DFT results

[HSE06 hybrid DFT] brannerite-type CdV2O6 [C2/m]: calculated E_gap = 3.69 eV
[r²SCAN+rVV10] BaLaI4 [C2/c]: unscreened Drude plasma frequency ħω_p = 1.53 eV, minimum unscreened ħω_p over polarizations = 0.08 eV, energy of the lowest-lying plasmon = 1.02 eV, interband threshold energy Eib = 0.35 eV, width of the transparency window above the plasmon = 0.12 eV, opaque-surface solar absorptance α_sol = 82 %
[r²SCAN+rVV10] RbRuCl6 [R-3m, #166]: Ru NQCC (absolute value) = 13.8 MHz, highest NQR transition frequency for Ru = 4.13 MHz, EFG Vzz (Cl) = 18.9 ×10²¹ V/m², chlorine electric field gradient (EFG) asymmetry parameter = 0.04, Cl NQCC (absolute value) = 37.3 MHz, highest NQR transition frequency for Cl = 18.7 MHz
[r2SCAN meta-GGA] Zr2MnIr [P4/mmm]: magnetic polarization J = 0.35 T, spin polarization at the Fermi level = -14 %